Calculated properties

[PBE+D3(BJ)] CuO (space group P42/mmc), (101) surface, 10.1 Å film (remark: doubtful: it includes the strain energy of another functional's geometry): surface energy = 1.01 J/m²
[PET-MAD-S 1.6 (machine-learned potential)] Al3P2As (space group P3m1), (11-20) surface, 3.9 Å film: surface energy = 0.74 J/m²
[DFT (PBEsol)] MnNiTe2 (space group P-3m1), (10-10) surface, 6.9 Å film: surface energy = 0.51 J/m²
[DFT (PBEsol)] clausthalite (PbSe), (110) surface, 8.7 Å film: surface energy = 0.37 J/m²
[DFT (PBE)] FePtNi2 (space group Pmmm), (110) surface, 6.4 Å film: surface energy = 1.71 J/m²
[MACE-MPA-0 (machine-learned potential)] CdHgSSe (space group R3m), (11-20) surface, 4.2 Å film: surface energy = 0.15 J/m²
[DFT (PBE)] orthorhombic Mo2C, (010) surface, 9.1 Å film: surface energy = 2.98 J/m²
[PET-MAD-S 1.6 (machine-learned potential)] HfZrSiGe (space group Pmn21), (100) surface, 5.7 Å film: surface energy = 1.78 J/m²
[PBE+rVV10L] fcc Pd, (110) surface, 6.9 Å film (remark: doubtful: it includes the strain energy of another functional's geometry): surface energy = 1.96 J/m²; vs observed: Pd (fcc, Fm-3m): mean surface energy = 2.1 J/m²
[DFT (PBEsol)] Cu2Sb-type MnAlGe (space group P4/nmm), (100) surface, 7.7 Å film: surface energy = 1.68 J/m²
[EAM (force field)] CuAl3 (space group C2/m), (010) surface, 9.8 Å film: surface energy = 1.27 J/m²
[MACE-MPA-0 (machine-learned potential)] LiCl (space group P63mc), (10-10) surface, 13.6 Å film: surface energy = 0.20 J/m²
[DFT (PBEsol)] rock salt MgO, (110) surface, 6.0 Å film: surface energy = 2.27 J/m²; vs observed: MgO (Fm-3m): mean surface energy = 1.2 J/m² (298 K)
[DFT (PBEsol)] breithauptite (NiSb) (space group P63/mmc), (10-10) surface, 13.6 Å film: surface energy = 1.01 J/m²
[DFT (LDA)] cuprite Cu2O, (111) surface, 4.8 Å film: surface energy = 1.08 J/m²
[PET-MAD-S 1.6 (machine-learned potential)] YIn2N3 (space group P-3m1), (10-10) surface, 5.9 Å film: surface energy = 2.52 J/m²
[DFT (PBE)] MgV2O6 (space group C2/m), (010) surface, 3.5 Å film: surface energy = 0.27 J/m²
[DFT (r2SCAN)] Al5GaSb6 (space group Cm), (010) surface, 6.6 Å film: surface energy = 0.69 J/m²
[DFT (PBE)] TaSiC2 (space group P63mc), (10-10) surface, 8.3 Å film: surface energy = 1.54 J/m²
[DFT (PBEsol)] MgHg2 (space group I4/mmm), (110) surface, 8.3 Å film (remark: doubtful: it includes the strain energy of another functional's geometry): surface energy = 0.48 J/m²
[r2SCAN+SOC] WCuAl4 (space group Cmme), (110) surface, 4.5 Å film (remark: doubtful: it includes the strain energy of another functional's geometry): surface energy = 1.48 J/m²
[DFT (PBEsol)] GaAlNP (space group P3m1), (11-20) surface, 3.5 Å film: surface energy = 0.43 J/m²
[DFT (PBEsol)] rock-salt SnSe (space group Fm-3m), (110) surface, 6.3 Å film: surface energy = 0.54 J/m²
[EAM (force field)] CoPt2Ni (space group Pmmm), (110) surface, 8.6 Å film: surface energy = 2.39 J/m²